Relaxed structures from a DFT study of randomly placed Ti atoms on W sites in WC (P-6m2); 11.8 per 100 lattice sites, or 24% of the W sites

They can include metastable forms, forms that only their symmetry keeps from distorting, and reference structures, such as a clean host or a free molecule. Many lattices were held, and may come from another functional. Learned potentials proposed many of the starting structures, and made any amorphous part.

A periodic cell (102 C, 24 Ti and 78 W atoms), relaxed in PBEsol with the lattice free:
204
Lattice="8.7399 0.0051 -8.4221 5.83 10.0885 5.6122 7.2782 -7.5625 8.4213" pbc="T T T"
W 8.738 0.004 -5.614
Ti 10.185 2.5 -5.606
C 11.64 -3.36 -4.234
C 7.285 -0.835 -4.224
C 10.196 -0.841 -4.213
C 8.747 1.656 -4.162
C 11.669 1.677 -4.192
C 10.2 4.207 -4.18
W 10.196 -2.521 -2.807
Ti 13.112 -2.516 -2.807
W 5.812 0.005 -2.809
W 8.743 0 -2.803
W 11.667 0.002 -2.784
W 7.28 2.52 -2.808
W 10.211 2.518 -2.802
W 13.117 2.519 -2.79
Ti 8.763 5.036 -2.777
W 11.668 5.045 -2.822
W 13.112 7.578 -2.82
C 11.659 1.678 -1.461
C 8.739 -3.36 -1.406
C 11.64 -3.362 -1.379
C 14.575 -3.373 -1.395
C 4.387 -0.822 -1.443
C 7.278 -0.829 -1.391
C 10.19 -0.846 -1.424
C 13.135 -0.822 -1.371
C 5.817 1.676 -1.418
C 8.739 1.661 -1.44
C 14.588 1.676 -1.401
C 7.23 4.199 -1.418
C 10.265 4.204 -1.398
C 13.125 4.22 -1.415
C 11.669 6.742 -1.422
C 14.567 6.732 -1.408
C 13.113 9.256 -1.403
W 11.642 -5.034 0.003
W 14.568 -5.038 0.023
W 7.276 -2.509 0.015
W 10.185 -2.518 0.003
W 13.112 -2.514 0.009
W 16.016 -2.518 0.01
Ti 2.917 0.023 -0.005
W 5.82 0.005 -0.001
W 8.72 0.006 0.004
Ti 11.656 0.002 0.007
W 14.59 -0.013 0.032
W 4.362 2.51 0.002
Ti 7.262 2.504 -0.017
Ti 10.247 2.499 -0.003
Ti 13.133 2.532 0.01
W 16.027 2.525 -0.003
W 5.828 5.022 -0.013
W 14.56 5.047 -0.006
Ti 8.772 5.096 0.007
W 11.65 5.068 0.017
W 10.221 7.565 0.002
W 13.111 7.577 -0.003
W 16.021 7.57 -0.01
C 13.092 -5.88 1.404
C 16.014 -5.905 1.359
C 5.816 -3.359 1.412
C 8.742 -3.362 1.386
C 11.633 -3.365 1.378
C 14.582 -3.345 1.39
C 17.446 -3.345 1.372
C 1.447 -0.855 1.416
C 7.282 -0.826 1.377
C 10.186 -0.844 1.427
C 13.111 -0.827 1.372
C 2.928 1.694 1.421
C 5.818 1.678 1.418
C 8.743 1.661 1.428
C 14.59 1.695 1.389
C 17.49 1.707 1.412
C 4.376 4.192 1.389
C 7.243 4.211 1.394
C 10.221 4.184 1.369
C 13.13 4.22 1.395
C 16.029 4.212 1.397
C 11.666 6.748 1.409
C 14.568 6.737 1.402
C 8.78 6.783 1.407
C 10.204 9.252 1.418
C 16.017 -0.865 1.456
C 4.384 -0.827 1.454
C 11.662 1.687 1.472
W 13.102 -7.552 2.806
W 11.628 -5.052 2.812
W 8.738 -5.037 2.828
Ti 14.565 -5.048 2.821
W 4.364 -2.523 2.802
Ti 7.274 -2.533 2.808
W 10.185 -2.525 2.81
Ti 13.107 -2.509 2.805
Ti 18.904 -2.506 2.806
W 2.919 0.003 2.795
W 5.82 0.004 2.811
W 8.736 0.005 2.806
W 11.654 -0.001 2.795
Ti 14.558 0.026 2.833
W 17.485 0.003 2.788
W 4.381 2.507 2.809
W 7.275 2.519 2.782
W 10.194 2.523 2.778
W 13.124 2.529 2.792
W 16.027 2.53 2.807
W 18.934 2.541 2.801
W 5.821 5.029 2.793
Ti 8.724 5.019 2.761
Ti 11.679 5.031 2.819
W 14.572 5.049 2.804
W 17.482 5.062 2.802
W 7.282 7.573 2.772
W 10.201 7.603 2.825
W 13.111 7.574 2.809
W 16.04 -2.515 2.85
C 10.2 -5.876 4.22
C 13.091 -5.879 4.21
C 5.815 -3.382 4.211
C 11.633 -3.368 4.216
C 8.746 -3.342 4.208
C 14.578 -3.344 4.239
C 4.374 -0.832 4.181
C 7.281 -0.824 4.247
C 10.184 -0.837 4.202
C 16.08 -0.843 4.173
C 18.945 -0.816 4.23
C 5.831 1.674 4.215
C 8.736 1.683 4.201
C 11.659 1.689 4.198
C 14.575 1.713 4.22
C 17.483 1.701 4.211
C 20.386 1.692 4.206
C 4.381 4.191 4.228
C 7.276 4.192 4.213
C 10.159 4.166 4.225
C 13.134 4.205 4.198
C 16.031 4.216 4.208
C 18.933 4.216 4.2
C 5.82 6.722 4.185
C 8.717 6.754 4.212
C 11.677 6.776 4.18
C 7.266 9.242 4.184
C 13.052 -0.836 4.252
W 5.816 -5.029 5.613
Ti 8.722 -5.037 5.622
W 11.63 -5.048 5.615
W 7.275 -2.524 5.598
W 10.177 -2.52 5.62
W 13.08 -2.533 5.59
W 5.831 -0.01 5.627
W 8.736 -0.004 5.634
W 11.645 -0.002 5.631
Ti 14.57 0.041 5.629
W 17.479 0.015 5.612
W 7.288 2.519 5.608
W 10.189 2.538 5.601
W 13.116 2.538 5.609
W 16.018 2.541 5.63
W 18.931 2.533 5.614
W 5.828 5.041 5.605
W 8.727 5.045 5.568
W 14.566 5.05 5.614
Ti 11.665 5.065 5.581
W 7.273 7.559 5.597
Ti 10.229 7.594 5.619
C 10.196 -5.872 7.013
C 11.634 -3.37 7.022
C 8.733 -3.349 7.045
C 7.276 -0.852 6.987
C 10.193 -0.862 6.995
C 13.095 -0.894 6.968
C 16.094 -0.791 7.037
C 8.745 1.695 7.007
C 11.644 1.709 6.999
C 14.532 1.725 7
C 17.497 1.689 6.998
C 7.278 4.204 7.012
C 10.179 4.21 7.002
C 13.116 4.214 7.039
C 16.021 4.221 6.999
C 8.721 6.725 7.007
C 7.264 -5.888 7.056
W 8.736 -5.041 8.429
W 10.188 -2.53 8.441
Ti 8.737 -0.006 8.429
Ti 11.638 -0.036 8.424
Ti 14.547 -0.003 8.381
W 10.195 2.545 8.411
Ti 16.014 2.55 8.427
W 13.109 2.553 8.416
W 8.731 5.048 8.407
W 11.648 5.054 8.393
C 10.199 -0.84 9.837
C 11.644 1.701 9.825
C 14.526 1.699 9.847
C 10.187 4.214 9.825
C 13.092 4.207 9.789
C 13.108 -0.864 9.86
W 11.643 0 11.199
W 13.097 2.528 11.22
W 16.012 2.53 11.226
W 13.106 2.525 14.03

A periodic cell (102 C, 24 Ti and 78 W atoms), relaxed in PBEsol with the lattice free:
204
Lattice="-5.8263 10.0889 -2.8085 -5.8238 -0.001 11.2252 10.1968 7.5665 5.6146" pbc="T T T"
C -4.38 9.244 -1.381
W -1.456 2.521 -0.022
W -2.918 5.045 0.017
W -4.379 7.579 0
W -1.48 7.564 0.008
W -5.823 10.086 -0.003
W -2.919 10.087 0.01
W -1.466 12.61 0.005
C 0.002 1.677 1.398
C -1.457 4.195 1.387
C 1.442 4.199 1.414
C -2.929 6.736 1.391
C -0.016 6.709 1.413
C -4.381 9.247 1.391
C -1.45 9.219 1.399
C -7.278 9.251 1.401
C 1.481 9.262 1.428
C -2.922 11.785 1.38
C 1.433 14.341 1.399
C -0.062 11.764 1.451
W -1.457 2.518 2.803
W 1.458 2.529 2.808
Ti -2.924 5.031 2.811
W -0.009 5.034 2.806
W 2.909 5.047 2.788
W 4.356 7.546 2.782
W -4.377 7.568 2.81
W -1.463 7.568 2.812
W 1.461 7.56 2.786
W -8.728 10.092 2.804
W -5.823 10.083 2.81
Ti -2.921 10.085 2.833
W 0 10.08 2.82
W 2.929 10.079 2.797
W -4.365 12.613 2.816
W -1.462 12.611 2.82
Ti 1.486 12.61 2.798
W 4.383 12.61 2.815
W 2.921 15.145 2.774
C -2.897 1.678 4.176
C 0.008 1.682 4.22
C -4.389 4.215 4.209
C -1.444 4.19 4.24
C 1.455 4.206 4.215
C 4.362 4.212 4.218
C -5.83 6.72 4.203
C -2.917 6.735 4.238
C 0.003 6.714 4.205
C 2.908 6.719 4.21
C 5.811 6.722 4.215
C -7.285 9.245 4.213
C -4.4 9.231 4.212
C -1.429 9.205 4.2
C 1.481 9.231 4.197
C 4.368 9.226 4.221
C 2.938 11.711 4.182
C -5.825 11.763 4.21
C -2.92 11.81 4.233
C -0.065 11.763 4.188
C 5.851 11.782 4.202
C -1.435 14.299 4.208
C 1.476 14.323 4.201
C 4.363 14.305 4.188
C 2.921 16.825 4.199
C 7.285 9.248 4.255
Ti -4.369 2.526 5.612
W -1.451 2.518 5.617
W -5.823 5.042 5.61
W -2.92 5.047 5.622
W -0.005 5.032 5.617
W 2.908 5.046 5.636
W 5.836 5.058 5.609
W -7.278 7.569 5.613
W -4.377 7.566 5.622
W -1.461 7.566 5.618
W 1.466 7.562 5.613
W 4.362 7.563 5.624
W 7.288 7.571 5.587
W -8.736 10.09 5.63
W -5.828 10.075 5.622
Ti -2.924 10.08 5.603
Ti -0.013 10.073 5.626
W 2.935 10.08 5.606
W 5.83 10.089 5.592
W -4.364 12.607 5.627
W -1.45 12.637 5.633
Ti 1.434 12.613 5.589
Ti 4.378 12.597 5.605
W 0.028 15.127 5.608
W 2.915 15.151 5.598
C -2.9 1.675 7.044
C -4.39 4.218 7.027
C -1.451 4.192 6.993
C 1.446 4.199 7.003
C -5.828 6.726 7.019
C -2.918 6.738 7
C -0.002 6.715 7.034
C 2.896 6.731 6.984
C 5.837 6.73 7
C -10.195 9.242 7.001
C -7.276 9.241 7.001
C -4.385 9.245 7.031
C -1.493 9.205 7.039
C 1.492 9.225 7.009
C 7.29 9.247 7.021
C 4.384 9.256 6.994
C 2.922 11.746 7.039
C 5.836 11.744 7.02
C -5.832 11.755 7.026
C -2.935 11.79 7.019
C 0.003 11.811 7.001
C -1.397 14.309 6.983
C 1.479 14.303 7.022
C 4.367 14.304 7.028
W -4.375 2.524 8.401
W -1.455 2.52 8.427
W -5.833 5.039 8.42
W 0.004 5.027 8.429
W -7.288 7.565 8.425
W -4.374 7.571 8.444
W -1.461 7.568 8.439
W 1.47 7.561 8.427
Ti 4.37 7.581 8.427
W 7.292 7.57 8.414
W -11.64 10.088 8.411
Ti -8.735 10.085 8.427
W -5.833 10.082 8.447
W -2.927 10.078 8.404
Ti 0.03 10.075 8.389
W 2.927 10.082 8.418
W 5.832 10.091 8.431
Ti -1.417 12.632 8.401
W 1.464 12.603 8.383
W 4.374 12.604 8.397
W 0.018 15.133 8.412
W 2.921 15.136 8.415
Ti 2.891 5.049 8.456
Ti -2.913 5.058 8.451
W -4.391 12.596 8.451
C -5.811 1.673 9.832
C -2.911 1.691 9.803
C -7.294 4.211 9.835
C -4.411 4.185 9.82
C -1.433 4.184 9.83
C 1.436 4.177 9.845
C -8.748 6.732 9.822
C -5.847 6.717 9.816
C 0.018 6.711 9.799
C 5.854 6.725 9.845
C -2.919 6.758 9.798
C 2.897 6.762 9.846
C -7.283 9.22 9.846
C 1.468 9.247 9.843
C -4.349 9.264 9.799
C -1.477 9.264 9.807
C 4.36 9.261 9.823
C -2.905 11.749 9.819
C -5.853 11.775 9.794
C 0.035 11.784 9.841
C 2.915 11.772 9.816
C -4.415 14.279 9.807
C -1.408 14.3 9.846
C 1.471 14.298 9.813
C 0.018 16.817 9.813
C -8.747 11.784 9.852
W -4.367 2.521 11.22
W -1.464 2.516 11.229
W -5.845 5.03 11.224
Ti -2.912 5.032 11.201
W 0.017 5.017 11.231
Ti 2.927 5.073 11.222
Ti -4.328 7.556 11.219
Ti -1.453 7.57 11.223
W 1.466 7.574 11.242
W 4.377 7.577 11.211
W -2.898 10.101 11.217
W 0.004 10.096 11.213
W 2.913 10.083 11.241
W -1.426 12.601 11.199
W 1.465 12.616 11.216
Ti -2.895 15.141 11.18
W 0.002 15.137 11.22
Ti -5.84 10.111 11.251
Ti -4.402 12.633 11.251
C -1.453 4.197 12.638
C 0.002 6.696 12.638
C 2.946 6.772 12.612
C 4.377 9.231 12.633
C -1.464 9.251 12.623
C 1.456 9.252 12.566
C -2.861 11.76 12.62
C 0.018 11.784 12.612
C 2.909 11.786 12.612
C -1.439 14.281 12.629
C 1.46 14.301 12.629
C -2.916 6.714 12.673
W -0.01 5.03 14.027
Ti 1.472 7.591 14.025
W 4.382 7.563 14.023
Ti 0.011 10.09 14.012
Ti 2.915 10.09 14.026
W 1.455 12.624 14.034
W -0.004 15.132 14.028
C 2.942 6.741 15.457

A periodic cell (102 C, 24 Ti and 78 W atoms), relaxed in PBEsol with the lattice free:
204
Lattice="-7.2813 7.5664 5.6148 -10.1985 -7.5698 -2.809 1.4563 -7.5668 11.2302" pbc="T T T"
Ti -10.188 -7.575 -2.775
C -10.186 -5.856 -1.396
Ti -10.189 -7.562 -0.017
W -11.629 -5.04 -0.002
W -8.736 -5.05 0.018
W -5.826 -5.049 -0.001
Ti -7.286 -2.529 0.006
W -4.376 -2.531 0.008
C -8.716 -8.404 1.392
C -10.216 -5.894 1.386
C -7.263 -5.893 1.373
C -11.627 -3.391 1.394
C -8.749 -3.361 1.422
C -5.824 -3.379 1.423
C -2.923 -3.378 1.395
C -4.4 -0.863 1.419
C -1.466 -0.882 1.4
C -10.21 -0.849 1.367
C -7.275 -0.824 1.406
Ti -13.111 -2.517 2.748
Ti -8.73 -10.075 2.799
W -10.204 -7.57 2.79
W -7.281 -7.573 2.809
W -11.641 -5.057 2.809
W -5.822 -5.051 2.813
Ti -8.74 -5.048 2.818
W -2.919 -5.044 2.812
W -10.196 -2.529 2.801
W -7.293 -2.515 2.791
W -4.389 -2.533 2.809
Ti -1.453 -2.522 2.815
W -14.555 -0.001 2.766
W -11.654 0 2.789
Ti -8.762 -0.002 2.793
W -5.828 -0.024 2.801
Ti -2.871 -0.014 2.791
Ti -7.306 2.519 2.812
Ti -4.365 2.503 2.809
C -10.196 -10.959 4.203
C -11.632 -8.404 4.165
C -8.738 -8.395 4.233
C -5.835 -8.416 4.185
C -13.117 -5.869 4.188
C -10.245 -5.912 4.226
C -7.25 -5.902 4.221
C -4.366 -5.875 4.196
C -14.57 -3.382 4.221
C -11.64 -3.369 4.218
C -5.834 -3.37 4.217
C -2.926 -3.369 4.226
C -8.74 -3.325 4.193
C -15.975 -0.869 4.206
C -4.38 -0.859 4.218
C -13.105 -0.824 4.203
C -10.214 -0.839 4.225
C -7.276 -0.841 4.227
C -5.829 1.642 4.237
C -14.559 1.68 4.21
C -11.653 1.681 4.204
C -8.76 1.695 4.244
C -2.889 1.688 4.249
C -10.2 4.202 4.214
C -7.286 4.209 4.234
C -4.433 4.192 4.192
C -1.458 -0.846 4.284
W -8.726 -10.095 5.592
W -5.818 -10.08 5.614
W -10.196 -7.568 5.637
W -7.277 -7.572 5.631
Ti -4.37 -7.561 5.624
W -5.834 -5.056 5.619
W -14.567 -5.043 5.625
W -11.658 -5.045 5.633
Ti -8.734 -5.045 5.601
W -2.92 -5.041 5.624
W -15.997 -2.538 5.628
W -13.105 -2.519 5.583
W -10.2 -2.509 5.605
W -7.295 -2.517 5.605
W -4.374 -2.53 5.619
W -1.462 -2.523 5.628
W -14.559 0 5.604
W -11.66 0 5.607
W -8.75 0.007 5.59
W -5.824 -0.012 5.613
W -2.908 -0.006 5.619
W -10.2 2.521 5.615
W -7.284 2.515 5.597
W -4.37 2.517 5.591
W -5.819 5.04 5.611
W -8.737 5.051 5.647
Ti -13.107 -7.548 5.661
C -8.736 -13.443 7
C -10.159 -10.947 7.023
C -7.271 -10.938 7.019
C -11.625 -8.384 7.018
C -8.732 -8.441 6.963
C -5.823 -8.428 7.03
C -2.901 -8.412 7.041
C -13.111 -5.862 6.992
C -10.182 -5.884 6.999
C -7.267 -5.872 7.018
C -4.368 -5.874 7.047
C -1.468 -5.89 7.031
C -5.838 -3.361 7.015
C -2.933 -3.363 7.024
C -14.538 -3.348 6.974
C -11.648 -3.341 6.989
C -8.744 -3.342 7.039
C -4.38 -0.851 7.025
C -13.107 -0.832 7.02
C -10.198 -0.832 7.013
C -7.292 -0.834 7.015
C -11.65 1.678 7.023
C -8.742 1.68 7.018
C -5.828 1.673 7.02
C -7.267 4.186 7.004
W -10.188 -12.588 8.423
W -7.281 -12.608 8.42
Ti -11.657 -10.102 8.425
W -8.717 -10.108 8.418
W -5.825 -10.087 8.44
Ti -13.101 -7.594 8.415
Ti -10.178 -7.603 8.407
Ti -7.261 -7.584 8.425
W -4.37 -7.575 8.413
Ti -14.513 -5.065 8.418
Ti -11.64 -5.026 8.415
W -8.74 -5.029 8.395
W -5.835 -5.047 8.424
W -2.927 -5.042 8.438
W 0.004 -5.042 8.426
W -13.12 -2.509 8.416
W -10.197 -2.511 8.419
W -7.295 -2.52 8.419
W -4.396 -2.53 8.429
W -11.652 -0.001 8.439
W -8.747 0 8.42
W -5.837 -0.004 8.426
W -7.285 2.518 8.422
W -1.462 -7.573 8.457
Ti -1.44 -2.509 8.465
C -10.16 -10.941 9.813
C -7.28 -10.944 9.805
C -4.361 -10.943 9.812
C -11.627 -8.392 9.827
C -5.812 -8.393 9.819
C -2.923 -8.421 9.82
C -13.102 -5.866 9.846
C -10.168 -5.867 9.837
C -7.287 -5.871 9.834
C -4.382 -5.893 9.828
C -1.456 -5.866 9.829
C -14.535 -3.351 9.847
C -8.742 -3.357 9.816
C -5.849 -3.371 9.828
C -2.966 -3.381 9.834
C -11.644 -3.341 9.842
C -4.422 -0.87 9.838
C -10.185 -0.84 9.813
C -7.299 -0.84 9.828
C -8.75 1.675 9.826
C -5.842 1.673 9.818
C -7.273 4.172 9.837
C -8.732 -8.442 9.87
Ti -11.643 -10.068 11.192
W -8.731 -10.1 11.23
W -10.197 -7.566 11.195
W -7.286 -7.563 11.225
W -4.382 -7.582 11.234
Ti -13.114 -7.545 11.177
W -14.559 -5.041 11.204
W -11.648 -5.031 11.199
W -8.736 -5.041 11.221
W -10.192 -2.51 11.23
W -7.294 -2.514 11.235
W -4.413 -2.537 11.236
W -8.747 -0.004 11.241
W -5.85 -0.006 11.24
W -7.298 2.52 11.232
Ti -1.465 -7.593 11.269
W -5.842 -5.053 11.252
W -2.917 -5.045 11.258
C -14.571 -8.435 12.635
C -11.629 -8.367 12.629
C -13.103 -5.865 12.638
C -10.193 -5.875 12.629
C -7.309 -5.872 12.599
C -4.371 -5.92 12.608
C -1.415 -5.818 12.617
C -11.644 -3.359 12.629
C -8.744 -3.363 12.64
C -5.848 -3.357 12.622
C -2.991 -3.358 12.628
C -4.42 -0.857 12.622
C -7.297 -0.84 12.649
C -5.842 1.67 12.65
W -11.649 -5.043 14.027
W -8.737 -5.046 14.036
W -10.198 -2.525 14.044
W -4.385 -2.52 14.042
W -7.283 -2.525 14.05
W -5.843 -0.009 14.066
C -7.287 -0.865 15.422
